Relaxed structures from a DFT study of atomic H adsorbed on Al/Co-terminated CoAl(110) precovered with 6.6 H per nm²

They can include metastable forms and reference structures, such as a clean host or a free molecule. Learned potentials proposed many of the starting structures, and made any amorphous part.

A slab (Al32Co32H7), relaxed in rev-vdW-DF2 with the first 32 atoms held:
71
Lattice="9.8332 0 0 -3.2777 9.2708 0 0 0 20" pbc="T T F"
Al 0 0 6
Co 2.458 0 6
Al 4.917 0 6
Co 7.375 0 6
Co -0.819 2.318 6
Al 1.639 2.318 6
Co 4.097 2.318 6
Al 6.555 2.318 6
Al -1.639 4.635 6
Co 0.819 4.635 6
Al 3.278 4.635 6
Co 5.736 4.635 6
Co -2.458 6.953 6
Al 0 6.953 6
Co 2.458 6.953 6
Al 4.917 6.953 6
Co 0.819 1.159 8.007
Al 3.278 1.159 8.007
Co 5.736 1.159 8.007
Al 8.194 1.159 8.007
Al 0 3.477 8.007
Co 2.458 3.477 8.007
Al 4.917 3.477 8.007
Co 7.375 3.477 8.007
Co -0.819 5.794 8.007
Al 1.639 5.794 8.007
Co 4.097 5.794 8.007
Al 6.555 5.794 8.007
Al -1.639 8.112 8.007
Co 0.819 8.112 8.007
Al 3.278 8.112 8.007
Co 5.736 8.112 8.007
Al 0.001 -0.001 10.006
Al 4.918 -0.001 10.009
Co 7.375 0.006 10.012
Al 1.632 2.311 9.994
Co 4.097 2.314 10.011
Al 6.546 2.324 10.008
Co 9.007 2.316 10.012
Al -1.638 4.634 10.009
Co 0.817 4.635 10.012
Al 3.278 4.635 10.039
Co 5.74 4.637 10.011
Al 0.009 6.947 10.009
Co -2.453 6.952 10.011
Co 2.458 6.956 10.012
Al 4.921 6.961 9.993
Co -0.817 9.266 10.011
Co 0.817 1.156 12.005
Co 5.729 1.177 12.009
Co 2.397 3.394 11.972
Co 7.356 3.477 12.009
Co -0.803 5.795 12.01
Co 4.154 5.88 11.972
Co 0.824 8.096 12.01
Co 5.738 8.115 12.005
Al 3.281 1.142 12.075
Al 8.191 1.161 12.073
Al -0.018 3.473 12.083
Al 4.856 3.519 12.113
Al 1.698 5.752 12.121
Al 6.572 5.797 12.075
Al -1.637 8.111 12.066
Al 3.275 8.13 12.083
H 4.863 0.038 12.97
H 9.777 0.039 12.964
H 1.746 2.195 12.997
H 6.657 2.246 12.982
H 8.134 4.678 12.97
H 5.069 6.893 12.997
H -0.09 7.017 12.981

A slab (Al32Co32H7), relaxed in rev-vdW-DF2 with the first 32 atoms held:
71
Lattice="9.8332 0 0 -3.2777 9.2708 0 0 0 20" pbc="T T F"
Al 0 0 6
Co 2.458 0 6
Al 4.917 0 6
Co 7.375 0 6
Co -0.819 2.318 6
Al 1.639 2.318 6
Co 4.097 2.318 6
Al 6.555 2.318 6
Al -1.639 4.635 6
Co 0.819 4.635 6
Al 3.278 4.635 6
Co 5.736 4.635 6
Co -2.458 6.953 6
Al 0 6.953 6
Co 2.458 6.953 6
Al 4.917 6.953 6
Co 0.819 1.159 8.007
Al 3.278 1.159 8.007
Co 5.736 1.159 8.007
Al 8.194 1.159 8.007
Al 0 3.477 8.007
Co 2.458 3.477 8.007
Al 4.917 3.477 8.007
Co 7.375 3.477 8.007
Co -0.819 5.794 8.007
Al 1.639 5.794 8.007
Co 4.097 5.794 8.007
Al 6.555 5.794 8.007
Al -1.639 8.112 8.007
Co 0.819 8.112 8.007
Al 3.278 8.112 8.007
Co 5.736 8.112 8.007
Co 2.458 0.003 10.012
Al 4.922 0.007 9.993
Co 7.38 0 10.011
Co -0.817 2.312 10.011
Al 1.639 2.318 10.007
Co 4.094 2.323 10.011
Al 6.555 2.318 10.007
Co 0.82 4.633 10.012
Al 3.269 4.641 10.008
Co 5.73 4.635 10.011
Al 8.189 4.628 9.993
Al 0 6.953 10.037
Co 2.46 6.954 10.012
Al 4.917 6.953 10.009
Co 7.373 6.952 10.012
Al -3.269 9.265 10.008
Co 0.821 1.145 12.009
Co 5.74 1.159 12.005
Co 2.457 3.491 12.009
Co 7.371 3.476 12.005
Co -0.881 5.712 11.971
Co 4.083 5.79 12.009
Co 5.751 8.116 12.009
Co 0.881 8.194 11.971
Al 3.273 1.176 12.077
Al 8.197 1.156 12.075
Al 0.005 3.459 12.077
Al 4.914 3.479 12.075
Al 1.577 5.838 12.115
Al 6.538 5.791 12.083
Al -1.577 8.068 12.115
Al 3.295 8.115 12.084
H 4.805 0.122 12.996
H 1.648 2.312 12.97
H 6.547 2.324 12.962
H -1.529 4.515 12.997
H 3.162 4.716 12.978
H 4.914 6.955 12.969
H -3.16 9.189 12.978

A slab (Al32Co32H7), relaxed in rev-vdW-DF2 with the first 32 atoms held:
71
Lattice="9.8332 0 0 -3.2777 9.2708 0 0 0 20" pbc="T T F"
Al 0 0 6
Co 2.458 0 6
Al 4.917 0 6
Co 7.375 0 6
Co -0.819 2.318 6
Al 1.639 2.318 6
Co 4.097 2.318 6
Al 6.555 2.318 6
Al -1.639 4.635 6
Co 0.819 4.635 6
Al 3.278 4.635 6
Co 5.736 4.635 6
Co -2.458 6.953 6
Al 0 6.953 6
Co 2.458 6.953 6
Al 4.917 6.953 6
Co 0.819 1.159 8.007
Al 3.278 1.159 8.007
Co 5.736 1.159 8.007
Al 8.194 1.159 8.007
Al 0 3.477 8.007
Co 2.458 3.477 8.007
Al 4.917 3.477 8.007
Co 7.375 3.477 8.007
Co -0.819 5.794 8.007
Al 1.639 5.794 8.007
Co 4.097 5.794 8.007
Al 6.555 5.794 8.007
Al -1.639 8.112 8.007
Co 0.819 8.112 8.007
Al 3.278 8.112 8.007
Co 5.736 8.112 8.007
Al 0.005 0.008 9.993
Co 2.464 0 10.012
Co 7.375 0.003 10.012
Co -0.82 2.323 10.011
Al 1.639 2.318 10.006
Co 4.098 2.312 10.011
Al 6.555 2.318 10.01
Co 0.813 4.636 10.011
Al 3.273 4.628 9.994
Co 5.736 4.633 10.012
Al 8.185 4.642 10.009
Co -2.455 6.954 10.012
Al 0 6.953 10.008
Co 2.454 6.952 10.012
Al 4.916 6.953 10.04
Al 1.648 9.264 10.008
Co 5.742 1.14 12.01
Co 0.819 1.164 12.005
Co 2.457 3.472 12.005
Co 7.369 3.495 12.01
Co 4.04 5.707 11.972
Co -0.838 5.794 12.009
Co 0.837 8.113 12.009
Co 5.793 8.199 11.973
Al 3.281 1.158 12.069
Al 8.192 1.177 12.083
Al -0.003 3.478 12.07
Al 4.919 3.459 12.083
Al 1.62 5.793 12.076
Al 6.495 5.838 12.118
Al -1.621 8.113 12.076
Al 3.338 8.069 12.117
H 4.82 0.067 12.982
H 1.659 2.304 12.964
H 6.561 2.314 12.968
H -1.546 4.571 12.982
H 3.121 4.698 12.997
H -0.001 6.954 12.97
H -3.123 9.21 12.997

A slab (Al32Co32H7), relaxed in rev-vdW-DF2 with the first 32 atoms held:
71
Lattice="9.8332 0 0 -3.2777 9.2708 0 0 0 20" pbc="T T F"
Al 0 0 6
Co 2.458 0 6
Al 4.917 0 6
Co 7.375 0 6
Co -0.819 2.318 6
Al 1.639 2.318 6
Co 4.097 2.318 6
Al 6.555 2.318 6
Al -1.639 4.635 6
Co 0.819 4.635 6
Al 3.278 4.635 6
Co 5.736 4.635 6
Co -2.458 6.953 6
Al 0 6.953 6
Co 2.458 6.953 6
Al 4.917 6.953 6
Co 0.819 1.159 8.007
Al 3.278 1.159 8.007
Co 5.736 1.159 8.007
Al 8.194 1.159 8.007
Al 0 3.477 8.007
Co 2.458 3.477 8.007
Al 4.917 3.477 8.007
Co 7.375 3.477 8.007
Co -0.819 5.794 8.007
Al 1.639 5.794 8.007
Co 4.097 5.794 8.007
Al 6.555 5.794 8.007
Al -1.639 8.112 8.007
Co 0.819 8.112 8.007
Al 3.278 8.112 8.007
Co 5.736 8.112 8.007
Al 0.001 0 10.007
Al 4.918 -0.001 10.008
Co 7.373 0.006 10.012
Al 1.633 2.311 9.993
Co 4.097 2.315 10.011
Al 6.547 2.324 10.008
Co 9.007 2.317 10.012
Al -1.638 4.634 10.008
Co 0.818 4.635 10.013
Al 3.278 4.635 10.037
Co 5.739 4.637 10.011
Al 0.008 6.947 10.009
Co -2.453 6.952 10.01
Co 2.458 6.955 10.013
Al 4.92 6.961 9.993
Co -0.816 9.266 10.01
Co 0.817 1.157 12.005
Co 5.734 1.174 12.009
Co 2.397 3.395 11.971
Co 7.36 3.474 12.009
Co -0.807 5.798 12.009
Co 4.154 5.879 11.971
Co 0.82 8.099 12.009
Co 5.737 8.115 12.005
Al 3.281 1.143 12.075
Al 8.19 1.162 12.079
Al -0.018 3.474 12.084
Al 4.854 3.521 12.111
Al 1.7 5.751 12.12
Al 6.572 5.796 12.075
Al -1.636 8.11 12.07
Al 3.274 8.129 12.084
H 4.859 0.04 12.969
H 9.799 0.024 12.962
H 1.748 2.198 12.997
H 6.436 2.402 12.978
H 8.137 4.677 12.969
H 0.111 6.875 12.979
H 5.066 6.89 12.997

A slab (Al32Co32H7), relaxed in rev-vdW-DF2 with the first 32 atoms held:
71
Lattice="9.8332 0 0 -3.2777 9.2708 0 0 0 20" pbc="T T F"
Al 0 0 6
Co 2.458 0 6
Al 4.917 0 6
Co 7.375 0 6
Co -0.819 2.318 6
Al 1.639 2.318 6
Co 4.097 2.318 6
Al 6.555 2.318 6
Al -1.639 4.635 6
Co 0.819 4.635 6
Al 3.278 4.635 6
Co 5.736 4.635 6
Co -2.458 6.953 6
Al 0 6.953 6
Co 2.458 6.953 6
Al 4.917 6.953 6
Co 0.819 1.159 8.007
Al 3.278 1.159 8.007
Co 5.736 1.159 8.007
Al 8.194 1.159 8.007
Al 0 3.477 8.007
Co 2.458 3.477 8.007
Al 4.917 3.477 8.007
Co 7.375 3.477 8.007
Co -0.819 5.794 8.007
Al 1.639 5.794 8.007
Co 4.097 5.794 8.007
Al 6.555 5.794 8.007
Al -1.639 8.112 8.007
Co 0.819 8.112 8.007
Al 3.278 8.112 8.007
Co 5.736 8.112 8.007
Al 0.009 0.008 9.994
Co 7.376 0.009 10.007
Al 1.634 2.307 9.994
Co 4.101 2.309 10.012
Al 6.546 2.325 10.014
Co 9.005 2.324 10.008
Co 0.812 4.632 10.007
Al 3.268 4.623 10.019
Co 5.723 4.645 10.026
Al 8.185 4.642 10.014
Al 0.006 6.946 10.008
Co -2.449 6.952 10.012
Co 2.457 6.954 10.005
Al 4.925 6.966 10.019
Co -0.81 9.264 10.01
Al 1.648 9.267 10.008
Co 5.746 1.146 12.017
Co 0.825 1.155 12.007
Co 2.406 3.385 11.958
Co 7.366 3.483 12.012
Co -0.804 5.789 12.017
Co 4.104 5.788 11.968
Co 0.84 8.097 11.993
Co 5.805 8.192 11.958
Al 3.288 1.134 12.086
Al 8.194 1.175 12.074
Al -0.015 3.471 12.074
Al 4.869 3.491 12.12
Al 1.694 5.748 12.087
Al 6.525 5.835 12.12
Al -1.612 8.11 12.086
Al 3.34 8.076 12.086
H 9.747 0.108 12.983
H 1.508 2.363 12.982
H 6.479 2.37 12.975
H 8.108 4.698 12.975
H 0.206 6.835 12.962
H 1.82 9.115 12.962
H 3.46 6.234 13.291

A slab (Al32Co32H6), relaxed in rev-vdW-DF2 with the first 32 atoms held:
70
Lattice="9.8332 0 0 -3.2777 9.2708 0 0 0 20" pbc="T T F"
Al 0 0 6
Co 2.458 0 6
Al 4.917 0 6
Co 7.375 0 6
Co -0.819 2.318 6
Al 1.639 2.318 6
Co 4.097 2.318 6
Al 6.555 2.318 6
Al -1.639 4.635 6
Co 0.819 4.635 6
Al 3.278 4.635 6
Co 5.736 4.635 6
Co -2.458 6.953 6
Al 0 6.953 6
Co 2.458 6.953 6
Al 4.917 6.953 6
Co 0.819 1.159 8.007
Al 3.278 1.159 8.007
Co 5.736 1.159 8.007
Al 8.194 1.159 8.007
Al 0 3.477 8.007
Co 2.458 3.477 8.007
Al 4.917 3.477 8.007
Co 7.375 3.477 8.007
Co -0.819 5.794 8.007
Al 1.639 5.794 8.007
Co 4.097 5.794 8.007
Al 6.555 5.794 8.007
Al -1.639 8.112 8.007
Co 0.819 8.112 8.007
Al 3.278 8.112 8.007
Co 5.736 8.112 8.007
Al 0.004 0.004 9.996
Co 7.372 0.009 10.009
Al 1.635 2.313 9.996
Co 4.1 2.309 10.009
Al 6.547 2.324 10.011
Co 9.008 2.321 10.011
Co 0.811 4.635 10.009
Al 3.274 4.629 10.019
Co 5.74 4.633 10.011
Al 8.187 4.641 10.012
Al 0.008 6.948 10.012
Co -2.45 6.953 10.008
Co 2.454 6.956 10.011
Al 4.92 6.959 10.019
Co -0.813 9.267 10.011
Al 1.647 9.265 10.011
Co 4.097 5.795 11.944
Co 0.819 1.159 12.001
Co 5.736 1.159 12.009
Co 2.412 3.414 11.968
Co 7.354 3.491 12.013
Co -0.82 5.794 12.01
Co 0.84 8.098 12.013
Co 5.782 8.174 11.967
Al 3.282 1.147 12.073
Al 8.189 1.171 12.072
Al -0.012 3.476 12.075
Al 4.865 3.497 12.12
Al 1.675 5.753 12.123
Al 6.519 5.836 12.122
Al -1.627 8.113 12.076
Al 3.329 8.092 12.12
H 4.835 0.06 12.974
H 9.742 0.096 12.973
H 1.722 2.226 12.974
H 6.648 2.251 12.974
H -1.564 4.583 12.974
H -0.074 7.004 12.974
